First-principles data

Au vacancy in AuAl (P21/m) (the 2e Au site whose nearest neighbor is Al at 2.59 Å, cell with β = 92°) was studied in r2SCAN + dilute-defect thermodynamics (remark: not checked against measurements), where its effective energy of formation of the defect at low temperature, stoichiometric crystal equals 0.75 eV.
The reaction Y* + SiCl4(g) → [1 Si in Y's place, with 1 Cl adsorbed]* + YCl3(g) at a top Y atom (originally bonded to 5 O) on bare bixbyite Y2O3(111) (1.94 nm² cell) was studied in RPBE//r2SCAN+rVV10 (remark: not checked against measurements), where its calculated reaction energy of the conversion reaction equals -1.69 eV.
The point defect Co_i in α-Al2O3 (most favourable atomic arrangement for each defect charge) was studied in r2SCAN meta-GGA (remark: not checked against measurements), where its minimum principal component of the elastic dipole tensor, charge state +3, Fermi level at the valence band maximum (positive for expansion) equals 6.6 eV, its elastic dipole P_mid (intermediate eigenvalue, positive for outward expansion of the crystal), charge +3, E_F = VBM equals 6.6 eV and its largest principal value of the elastic dipole tensor in charge state +3 with the Fermi level at the VBM (positive for lattice expansion) equals 46.3 eV.
A surface O atom (bonded to Si, and to Hf of the adsorbate; 0.3 Å below the adsorbate-free surface's top heavy atom; one of 2 alike) beside reacted Hf(OMe)4 (split into C3H9HfO3 (on O and Si) and CH3O (on Si)) on dehydrated a-SiO2 (strained, exposed Si sites, 1.4 free OH nm⁻²) (surface concentration Γ = 0.69 nm⁻²) was studied in HSE06 ΔSCF on r2SCAN+rVV10 geometries (remark: its lab check passed, but had no case like this; one small patch, and a learned potential made the glass; the surface is metastable, as it has a lower form; other products may be lower), where its binding energy E_b of the oxygen 1s level with respect to the vacuum level of the surface without adsorbates (calibrated to one measured line) equals 536.26 eV and its O 1s relative binding energy (substrate line set to zero) equals -1.90 eV.
The point defect Cu_i in zinc-blende Si0.5Ge0.5 (an ordered alloy, charge 0, spin 1/2, about Td symmetry, nucleus: Si with 4 Ge at 2.41 to 2.44 Å and 1 Cu at 2.45 Å, 2.45 Å from the atom with the most spin, mean of 4 alike) was studied in r2SCAN on HSE06 geometries (remark: probably depends on the cell's size), where its net unpaired spin inside the atomic Voronoi polyhedron equals 0.021 electrons.
decomposition of adsorbed CHCCCHCHC to adsorbed CHCHCCCH and adsorbed atomic carbon on Ni/Si-terminated NiSi(111) was studied in harmonic transition-state theory on r2SCAN+rVV10//rev-vdW-DF2 (remark: the same calculation in rev-vdW-DF2 missed its lab check on barriers; the surface itself rearranges), where its log10 of the reverse rate coefficient in s⁻¹ per surface site at 300 °C, for unit coverages of the reacting species equals 0.0.
A Ga atom (bonded to 5 O; 3.91 Å from the defect) at an O vacancy holding two H (charge 0; as two H on metals; the missing O was bonded to 3 In and 1 Ga; nearest metals In at 2.2 Å, In at 2.2 Å, In at 2.2 Å, Ga at 2.3 Å and In at 3.1 Å) in amorphous 4:1:1 indium-gallium-zinc oxide was studied in r2SCAN meta-GGA (remark: not checked against measurements; a learned potential made the glass; with the core hole its sign may differ), where its initial-state Ga 1s core-level binding energy shift relative to the Ga average in the defect-free film equals 0.03 eV and its initial-state chemical shift of the Ga 1s XPS binding energy from the same atom's defect-free value equals -0.05 eV.
Within PBEsol on HSE06 geometries, the point defect Zr_i in m-ZrO2 (charge +3, spin 1/2, about C1 symmetry, nucleus: Zr with 7 O at 2.03 to 2.38 Å and 1 Zr at 2.57 Å, part of the defect and with the most spin) (remark: hardly checked against measurements for such a metal; the orbital term is left out, and may be large; the isotropic part lacks core polarization) is found to have a ⁹¹Zr anisotropic hyperfine coupling constant b (A∥ = a + 2b) of -17.5 MHz.
Within r2SCAN meta-GGA, cleavage on the (311) plane of Cu (Fm-3m) (cut between atomic planes 1.08 Å apart) is found to have an unrelaxed E_sep (opening δ = 0.15 Å) of 0.104 J/m2, an unrelaxed E_sep (opening δ = 0.3 Å) of 0.347 J/m2, an unrelaxed E_sep (opening δ = 0.45 Å) of 0.662 J/m2, an unrelaxed E_sep (opening δ = 0.6 Å) of 1.001 J/m2, an unrelaxed E_sep (opening δ = 0.8 Å) of 1.447 J/m2 and an unrelaxed E_sep (opening δ = 1.05 Å) of 1.954 J/m2.
an O vacancy near the interface of SiO2 on the polar faces of 4H-SiC (model 3) (C-face (000-1) 4H-SiC/a-SiO2 interface 2, site 1.7 Å into the SiO2, bonded to 2 Si) was studied in HISS (remark: one site in one model; shallow levels aren't counted), where its thermodynamically stable charge state over the entire 4H-SiC band gap equals 0.00 e.
Within GGA-PBEsol, the osmium-rich antiphase boundary in CsCl-type OsAl lying on (1 1 1) with a phase shift of 1/2[1 -1 1] (remark: not checked against measurements) is found to have an anti-phase boundary energy with μ_Al set to that of elemental aluminum of 1.572 J/m2.
The reaction N-H* + Ta(NtBu)(NEt2)3 → N-Ta(NtBu)(NEt2)2* + HNEt2 (first ligand exchange) on β-Si3N4(0001) with 6.0 surface NH2 and 6.0 surface NH species per square nanometre (1.50 nm² surface cell) was studied in transition-state theory on rev-vdW-DF2//r2SCAN+rVV10 (remark: r2SCAN+rVV10 missed its lab check on barriers), where its log10(k/s⁻¹) from the adsorbed state at 100 °C equals -5.6, its log10(k/s⁻¹) from the adsorbed state at 200 °C equals -1.7, its log10(k/s⁻¹) from the adsorbed state at 300 °C equals 0.8 and its log10(k/s⁻¹) from the adsorbed state at 400 °C equals 2.6.
Within r2SCAN meta-GGA, interstitial molecular N2 in amorphous InGaZnO4 quenched at 270 K/ps (defect charge 0, in molecular form as N2, without metal–nitrogen bonding) (remark: a learned potential made the glass) is found to have a r(N–N) of 1.093 angstrom, an ω_max of the defect (harmonic, host fixed) of 2404 cm-1 and a ⟨q_Bader⟩ of those N atoms of -0.03 e.
Within r2SCAN+rVV10//rev-vdW-DF2, the reaction Al(dmap)(CH3)* → Al(CH3)* + dmap* on Al/Ni-terminated NiAl(110) (dmap: 1-dimethylamino-2-propoxide) (remark: this method puts whole depositions too far uphill) is found to have a Δ_rE for separately adsorbed species of 0.78 eV.
wurtzite GaN alloyed with Sc at 33.3% of the cation sites ((0001) epitaxial film, +2% biaxial strain, alloy modeled by one Ga32Sc16N48 SQS, polarization reversal of 48 formula units along the lowest path found without constraints) was studied in GGA-PBEsol (remark: not checked against measurements), where its barrier height for polarization switching equals 71.2 meV per formula unit.
The band of the symmetric C-H stretch of CH3 bonded to Si (one mode per cell) at the reacting site before the step SiH2CH3* → SiH* + CH4(g) (at two bonded surface atoms (Si-SiH2CH3 and Si-H)) on otherwise H-saturated Si(110) surface (cell area 1.3 nm²) was studied in rev-vdW-DF2, where its mean bond distance of the stretching bonds equals 1.102 angstrom.